First-principles data

- InGaZnO4 (P2/m), Mg on Zn's site next to a vacancy of O, with its cations ordered, on the O site with 3 In + 1 Zn neighbours at a mean 2.12 Å, net spin 0 μB at charge +2 and 1 μB at charge +1: HISS (remark: one charge is never the lowest (negative U); the pair isn't bound at some charges) mass-weighted displacement ΔQ between the charge states (+2/+1) 4.09 amu^½ Å, largest displacement of an atom between the charge states (+2/+1) 0.21 Å
- orthorhombic GeSe, point defect Y_{Ge}: r2SCAN+rVV10 distance from the Y atom to its nearest neighbour, Se (charge +1) 2.87 Å, displacement of the Y atom from the lattice site (charge +1) 0.63 Å
- elementary step CH3NH* + * → CH3N* + H* on Rh(111): RPBE//rev-vdW-DF2 (remark: not checked against measurements) reaction energy (each species adsorbed separately) -0.46 eV
- crystalline InGaZnO4 (R3m) at a substitutional W doping level of 3.1×10²¹/cm³ (In-site fraction 25%), crystal with separate Ga and Zn layers, neutral dopants in a periodic supercell, undoped r2SCAN lattice parameters, without SOC: LAK on r2SCAN geometries (remark: not checked against measurements; dopant states pin the Fermi level, so the carrier count is an estimate) Fermi level above the conduction band edge (undoped host with as many electrons in rigid bands) 0.680 eV, density of states at the Fermi level (undoped host with as many electrons in rigid bands) 1e+21 per eV per cm³
- gaseous Ru(allyl)(CO)⁻, singlet, anion of: (allyl)(carbonyl)ruthenium: r2SCAN-D4//ωB97X-D3(BJ) (remark: a ground state's spin is unsure) electronic energy of the triplet relative to the singlet 0.10 eV
- Si dangling bond (backed by one Ge, one O and one Si) near the interface of HfO2/SiO2 on Si0.75Ge0.25(001) strained to Si, 0.6 Å into the Si0.75Ge0.25 from interface 1, the upper (001) face of Si0.75Ge0.25 against SiO2, total charge 0, reaction: Si• + HF → Si-F + H: r2SCAN + transition-state theory with a kT/h prefactor (remark: one path at one site in one model; the released atom ends up bonded, not free; the reactants have a lower arrangement; not checked against measurements) log10 of the zero-point-corrected forward rate per second (at 125 °C) 2.5, log10 of the zero-point-corrected forward rate per second (at 400 °C) 7.0
- methylated a-SiO2 (SiOCH model) with 2.8 Si-CH3 and 1.4 OH per nm², reaction tBuCOOH → C5H10O2(CH3)* (in which the surface's Si-C bond parts, with what it took from the surface in brackets; tBuCOOH = pivalic acid), 1.45 nm² of surface per supercell: HSE06-D3(BJ)//r2SCAN+rVV10 (remark: r2SCAN+rVV10 missed its lab check on barriers; one patch of a glass that a learned potential made; the slab may have a lower form) activation barrier (from the adsorbed state) 3.40 eV, transition-state energy (relative to the separated reactants) 2.47 eV
- gaseous B(NMe2)2, name: bis(dimethylamido)boron: CCSD(T)//ωB97X-D3(BJ) (remark: not checked against measurements; the ion is at best metastable) adiabatic electron affinity 0.01 eV, anion vertical detachment energy 0.28 eV
- hydroxylated monoclinic HfO2(-111), with 2.3 terminal OH and 2.3 bridging OH per nm², surface Hf atom (bonded to 6 O, and to N of the adsorbate; 1.8 Å below the adsorbate-free surface's top heavy atom) beside intact adsorbed N2H4, coverage 0.76 per nm²: r2SCAN+rVV10 shortest bond length Hf-O 2.06 Å, longest bond length Hf-O 2.23 Å, bond length Hf-N (to the adsorbate) 2.35 Å
- gas-phase reaction NbF5(C2H4) → NbF5 + C2H4: r2SCAN-D4//PBE0-D3(BJ) (remark: not checked against measurements) bond dissociation enthalpy at 298 K 34.9 kJ/mol
- Al (Fm-3m), densely packed, square-faceted A step on the (111) facet, non-reconstructed (223) vicinal slab, 1 ML step height, 11.5 Å terrace width: DFT-PBEsol (remark: the same calculation in r2SCAN+rVV10 missed its lab check; not converged with the slab's thickness or the k-mesh) step formation energy per period 257 meV, step formation energy per length 90.5 meV/Å
- amorphous multicomponent oxide with In, Ga and Zn cations in a mole ratio of 5:1:6, In atom (neighbours O at 2.13, 2.14, 2.23, 2.23, 2.25 and 2.43 Å; nearest metal Zn at 3.29 Å; 3.11 Å from the defect) at interstitial H (charge 0; as H on metal; nearest metals Ga at 1.8 Å, Zn at 2.6 Å, Zn at 2.7 Å, Ga at 2.7 Å and In at 3.1 Å): HSE06 on r2SCAN geometries (remark: a learned potential made the glass; this method's Ga and In couplings were 30 to 70% too small in two measured radicals; the isotropic part lacks core polarization; this form is never the stable one in HSE06) isotropic ¹¹⁵In hyperfine coupling -45.5 MHz, principal ¹¹⁵In hyperfine value (smallest in size) -44.2 MHz, principal ¹¹⁵In hyperfine value (middle in size) -44.4 MHz, principal ¹¹⁵In hyperfine value (largest in size) -47.8 MHz
- gas-phase electron-impact dissociative ionization WO2I + e⁻ → I⁺ + WO2 + 2e⁻: CCSD(T)//ωB97X-D3(BJ) (remark: not checked against measurements; some of this molecule's thresholds have a large triples correction; includes a large, rough spin-orbit shift) thermochemical threshold energy at 0 K 13.61 eV
- otherwise H-covered Si(110), reaction SiH2CH3* + H* → SiH2* + CH4(g) (elimination from an adsorbed fragment; the group's CH3 leaves with the other site's H) at two bonded surface atoms (Si-SiH2CH3 and Si-H), 1.25 nm² cell: r2SCAN+rVV10 (remark: not checked against measurements) activation barrier 2.87 eV
- gas-phase dissociative electron attachment e⁻ + borazine → H5B3N3 (SMILES [B]1NBNBN1) + H⁻: CCSD(T)//ωB97X-D3(BJ) (remark: not checked against measurements) thermochemical threshold energy at 0 K 3.88 eV
- cyclo[C(CH3)(SiI)CHCHCHCH] on the Si termination of PtSi(011) (axis setting b < a < c): rev-vdW-DF2 shortest bond from adsorbate Si to surface Pt 2.40 Å, shortest bond from adsorbate I to surface Si 2.75 Å, shortest bond from adsorbate C to surface Si 1.95 Å, longest C-C bond length within the adsorbate 1.58 Å, C-Si bond length within the adsorbate 1.95 Å, Si-I bond length within the adsorbate 2.74 Å
- the reaction MoO2Br2* + H* → MoO2Br* + HBr* on Mo(110) precovered with 10.7 H per nm², 1.12 nm² cell: harmonic transition-state theory on rev-vdW-DF2 (remark: this method missed its lab check on clean surfaces' barriers; it may split as it lands; only an estimate, as no saddle converged; may be too fast, as any rise to the separated fragments isn't counted) log10 of the forward rate constant in s⁻¹ (200 °C, per site at unit coverages) -14.0, log10 of the forward rate constant in s⁻¹ (300 °C, per site at unit coverages) -8.8, log10 of the forward rate constant in s⁻¹ (400 °C, per site at unit coverages) -5.2
- wz-AlN:Sr,Hf with 4.17% Sr and 4.17% Hf as percentages of all cation sites, single-domain, fully relaxed Al44Sr2Hf2N48 supercell, one special quasi-random structure: DFT-PBEsol (remark: not checked against measurements) elastic constant C11 332 GPa, elastic constant C12 134 GPa, elastic constant C13 112 GPa, elastic constant C33 303 GPa, elastic constant C44 98 GPa
- single Ni adatom on a pseudomorphic monolayer Ni film on Cu(111): transition-state theory on RPBE with PBEsol's prefactor (remark: not checked against measurements; the added element's arrangement is assumed; only a scale, as the barrier is under 3 kT) rate per path of hopping in the easiest direction (250 °C) 3.5e+11 s⁻¹, rate per path of hopping in the easiest direction (400 °C) 5.7e+11 s⁻¹
- bare W(110), C atom (bonded to 3 C and Ru; one of 3 alike) of intact adsorbed (2,4-dimethylpentadienyl)(ethylcyclopentadienyl)ruthenium, coverage 0.88 per nm²: r2SCAN on r2SCAN+rVV10 geometries (remark: partly dissociated, with a bond stretched by over 18%) Bader charge of C (ground state) -0.07 e, Bader charge of C (with the core hole, counting its charge) -1.15 e, adsorbate's gain of Bader electrons with the core hole (which overstates the charge transfer) 0.85, range of the initial-state C 1s shifts over the like atoms (highest less lowest) 0.35 eV
- InP (F-43m) with Cd on 6.25% of the In sites (1.2×10²¹ cm⁻³), periodic array of neutral dopants, at the undoped r2SCAN+rVV10 lattice, no spin-orbit coupling: DFT-r2SCAN (remark: not checked against measurements) Fermi level below the valence band edge (undoped host with as many holes in jellium) 0.271 eV
- substitutional defect Zn_Sn in an unsupported 1T-SnSe2 sheet one monolayer thick: r2SCAN+rVV10+SOC (remark: such values missed their lab check) transition level above valence band (0/-2) 1.16 eV, transition level below conduction band (0/-2) -0.08 eV, transition level relative to the vacuum level (0/-2) -5.13 eV
- layered hexagonal (held flat) Ga0.75Sc0.25N with Lu on 8.33% of the cation sites, stress-free, one quasi-random Ga32Sc12Lu4N48 cell: DFT-r2SCAN (remark: not checked against measurements) lattice constant a 3.468 Å, lattice constant c 4.608 Å
- nickel silicide (Ni3Si) (Pm-3m), point defect V_{Ni}: RPBE + dilute-defect thermodynamics (remark: not checked against measurements) effective formation energy at low temperature (stoichiometric crystal) 1.34 eV
- a Ge dangling bond (backed by two Ge and one O) near the interface of Al2O3 on Ge(001), 0.3 Å into the Ge from interface 2, the lower (001) face of Ge against Al2O3, total charge 0, reaction: Ge• + H2 → Ge-H + H: r2SCAN + harmonic transition-state theory (remark: one path at one site in one model; the released atom ends up bonded, not free; an end point may not be fully relaxed; more than one step, with one saddle converged; only H's modes are counted, with one too many at the saddle; no tunnelling; not checked against measurements) kinetic isotope effect on the reverse rate, hydrogen over deuterium (at 125 °C) 1.6, kinetic isotope effect on the reverse rate, hydrogen over deuterium (at 400 °C) 1.2
- gaseous CHFI, name: fluoroiodomethyl radical: PBE0-D3(BJ)//ωB97X-D3(BJ) (remark: not checked against measurements) vertical ionization energy 8.73 eV, vertical electron affinity 0.31 eV, adiabatic electron affinity 1.39 eV, anion vertical detachment energy 2.51 eV
- ReSi (P213), r2SCAN structure: LAK + Boltzmann transport with a constant mean free path (remark: not checked against measurements) transverse orbital magnetoresistance Δρ/ρ (averaged over three axes, with field times mean free path at 100 T nm) 0.51 %, transverse orbital magnetoresistance Δρ/ρ (averaged over three axes, with field times mean free path at 1000 T nm) 25 %, longitudinal orbital magnetoresistance Δρ/ρ (averaged over three axes, with field times mean free path at 100 T nm) 0.15 %, longitudinal orbital magnetoresistance Δρ/ρ (averaged over three axes, with field times mean free path at 1000 T nm) 7.2 %
- amorphous multicomponent oxide with In, Ga and Zn cations in a mole ratio of 2:1:1, Ga atom (bonded to 5 O; 3.97 Å from the defect) at an O vacancy holding one H (charge -1; as H on metal; the missing O was bonded to 3 In and 1 Zn; nearest metals Ga at 1.6 Å, In at 1.7 Å, In at 2.4 Å, Zn at 3.0 Å and In at 3.6 Å): LAK on r2SCAN geometries (remark: such values missed their lab check; a learned potential made the glass; metals trap two of the electrons, and in HSE06 such forms are almost never as stable as charge +1; the sign means little, as η is near 1) quadrupole coupling C_Q of ⁷¹Ga -9.5 MHz
- gas-phase silylation reaction PtCl2(CO)2 + SiH2Cl2 → Pt(SiHCl2)Cl(CO)2 + HCl: ωB97X-D3(BJ) reaction entropy at 298 K and 1 bar -9.3 J/(mol K), zero-point contribution to the reaction enthalpy -6.7 kJ/mol
- the second transition state in the aqueous cleavage of the Si-O bond of Si(OSiH3)2F-OSiH3 (a cluster model of SiO2) by HF, 3 further explicit waters, etchant at 1 mol/L, associative path; at this point: Si-O breaks and H transfer: ωB97M-V/SMD//B3LYP-D4 Si-O Wiberg bond order (bond to the leaving group) 0.20, intrinsic atomic orbital charge on the central Si 2.01 e, intrinsic atomic orbital charge on the leaving O -0.88 e
- the gas-phase reaction ZnCl → Zn + Cl: a collision-limit estimate on ωB97M(2)//PBE0-D3(BJ) (remark: not checked against measurements) log10 of an upper bound on the high-pressure rate constant in s⁻¹ (200 °C) -9.0, log10 of an upper bound on the high-pressure rate constant in s⁻¹ (300 °C) -5.0, log10 of an upper bound on the high-pressure rate constant in s⁻¹ (400 °C) -2.1
- gas-phase dissociative ionization e⁻ + ScCl2(NEtMe) → ScCl2⁺ + NEtMe + 2 e⁻: ωB97M-V//ωB97X-D3(BJ) (remark: not checked against measurements) thermochemical threshold energy at 0 K 10.95 eV